Crystal & Space group & Method & Heat of formation [eV/atom] \\
\hline
ordered Ba₀.₅Ca₀.₅Al₂O₄ & Pm & SevenNet-0+D3(BJ) (machine-learned potential) & -3.1 \\